Compound	Case	Theory	Remark	Result
the reaction Mo(C6H6)(CO)3* → Mo(cyclo[CCHCHCHCHCH])(CO)3* + H* on Mo(110) precovered with 9.1 NH per nm²	1.75 nm² cell	r2SCAN+rVV10//rev-vdW-DF2	the same calculation in rev-vdW-DF2 missed its lab check on clean surfaces' barriers; the layer rearranges into a lower form than its reference; the barrier may be too high, as the path starts above the reactants' lowest state; counts from the reactant's rearranged layer; the top may be too high, as its layer is in a higher form than the reactant's	activation barrier from the adsorbed reactant 1.67 eV
bare, unpassivated amorphous HfO₂	S atom (in SH; bonded to H, and to Hf of the surface; accepting an H bond from O) of reacted H2S (split into SH (on Hf) and H (on O)), coverage 0.84 per nm²	HSE06 ΔSCF on r2SCAN+rVV10 geometries	its lab check passed, but had no case like this; one small patch, and a learned potential made the glass; other products may be lower	core-level S 2p3/2 binding energy (from the vacuum level of the adsorbate-free surface, calibrated to one measured line) 166.93 eV
single W adatom on Al(111) with 0.25 ML Mn substituted into the top layer	-	DFT (PBEsol)	the added element's arrangement is assumed	distance to the nearest Al atom (at the easiest hop's saddle) 2.44 Å; height above the clean surface's outermost atom (at the easiest hop's saddle) 1.75 Å; Bader charge (at the easiest hop's saddle) -1.75 e; magnitude of its Hirshfeld spin moment (at the easiest hop's saddle) 1.26 μB
methanol adsorbed on clean Re(0001)	coverage 0.95 per nm², intact	RPBE	the same calculation in r2SCAN+rVV10 missed its lab check	adsorption energy (negative if bound) -0.19 eV
diamond cubic Si	Zn substitutional complexed with a Cu interstitial defect (Zn(Si)–Cuᵢ), net spin 2 μB at charge +1 and 1 μB at charge 0	hybrid DFT (HSE06)	the spin is unsure	transition level above valence band (+1/0) 0.06 eV; transition level below conduction band (+1/0) 1.09 eV
a-Ga-Zn-O (cation ratio Ga:Zn = 2:1)	O atom (bonded to 3 Ga; 3.60 Å from the defect) at interstitial H (charge +1; as a hydroxyl; nearest metals Ga at 2.4 Å, Zn at 2.5 Å, Zn at 2.6 Å, Ga at 2.7 Å and Ga at 3.0 Å)	DFT (r2SCAN)	not checked against measurements; a learned potential made the glass; includes a lasting rearrangement of the glass; without the cell's charged background, about 0.2 eV higher per unit of positive charge; with the core hole its sign may differ	initial-state O 1s binding-energy shift (relative to its element's mean in the defect-free film) -0.71 eV; initial-state O 1s binding-energy shift (relative to the same atom without the defect) -0.20 eV
Si dangling bond (two Si and one O back bonds) near the interface of Hf₀.₅Zr₀.₅O₂ on Si(001) with a SiO₂ interlayer	0.6 Å into the Si from interface 1, the upper (001) face of Si against SiO2, total charge 0, reaction: Si• + H2 → Si-H + H	RPBE	one path at one site in one model; the same calculation in HSE06 missed its lab check	reaction energy from separated reactants to separated products 1.26 eV
reactant complex of the gas-phase abstraction Pt(MeCp)(CH3)3 + O → Pt(cyclo[C(CH2)CHCHCHCH])(CH3)3 + OH	triplet	r2SCAN-D4//ωB97X-D3(BJ)	not checked against measurements	enthalpy at 298 K relative to the separated reactants -101.1 kJ/mol